{"compound": "(0 1 0) monoclinic PbSe₆Sn₅ surface", "space_group": "C2/m", "system": "6.3 Å slab", "method": "DFT (PBEsol)", "work function [eV]": 4.3}
{"compound": "(1 1 0) monoclinic Ga₅Mg surface", "space_group": "C2/m", "system": "11.0 Å slab", "method": "TASK", "work function [eV]": 4.1}
{"compound": "(10-10) hexagonal InScZr surface", "space_group": "P6₃/mmc", "system": "8.6 Å slab", "method": "r2SCAN meta-GGA", "work function [eV]": 3.6}
{"compound": "(10-10) MAX-phase CGaV₂ surface", "system": "12.6 Å slab", "method": "HSE06 hybrid DFT", "work function [eV]": 3.8}
{"compound": "rhombohedral BiSb₂Te₄", "space_group": "R-3m", "system": "2D form, 1-layer", "method": "r2SCAN meta-GGA", "work function [eV]": 4.3}
{"compound": "RuFeP4", "space_group": "P2/m", "system": "(110) surface, 9.7 Å film", "method": "r2SCAN meta-GGA", "work function [eV]": 5.0}
{"compound": "trigonal SnTe₂ (tin ditelluride)", "space_group": "P-3m1", "system": "(11-20) facet, 10.7 Å slab", "method": "optPBE-vdW", "work function [eV]": 5.0}
{"compound": "Au₅CaLa₄", "system": "film with its surfaces parallel to the (110) planes, t_film ≈ 10 Å, surface ∥ parent {110}_cubic, outermost Ca → Y", "method": "DFT (PBEsol)", "work function [eV]": 2.9}